Calculations on monoclinic SnCoCa$_{2}$O$_{6}$ (P2$_{1}$/c, No. 14) with DFT-PBE yield an energy of formation of -1.93 eV/atom.
With DFT-r2SCAN, we obtain for monoclinic LuCmO$_{3}$ (Cm, No. 8) an energy of formation of -3.65 eV/atom.
With r2SCAN+U, we obtain for orthorhombic MnFeO$_{4}$B (Pnma, No. 62) an energy of formation of -2.17 eV/atom.
With r2SCAN+rVV10, we obtain for tetragonal Bi (I4$_{1}$/acd, No. 142) an energy of formation of 0.13 eV/atom.
With r2SCAN+D4, we obtain for hexagonal CdBr$_{2}$ (P6$_{3}$mc, No. 186) an energy of formation of -1.06 eV/atom. In the lab, CdBr2 (hexagonal) shows a formation enthalpy of -316.2 kJ/mol (298 K).
With DFT-PBE, we obtain for orthorhombic Bi$_{2}$PdCs$_{2}$ (Cmcm, No. 63) an energy of formation of -0.41 eV/atom.
With DFT-PBE, we obtain for tetragonal Ta$_{2}$TiO$_{3}$ (P4/mmm, No. 123) an energy of formation of -2.17 eV/atom.
With r2SCAN+rVV10, we obtain for Yb3O4Br (Cmcm) an energy of formation of -3.24 eV/atom.
With r2SCAN+D4, we obtain for triclinic Ga$_{6}$CuSb$_{7}$Te$_{8}$Cl$_{24}$ (P$\bar{1}$, No. 2) an energy of formation of -0.95 eV/atom.
Calculations on GdAuSn (P63mc) with DFT-r2SCAN yield an energy of formation of -0.88 eV/atom.
Calculations on monoclinic double perovskite TaHoSr$_{2}$O$_{6}$ with DFT-HSE06 yield an energy of formation of -3.29 eV/atom.
With DFT-r2SCAN, we obtain for triclinic AuAgF$_{5}$ (P$\bar{1}$, No. 2) an energy of formation of -1.26 eV/atom.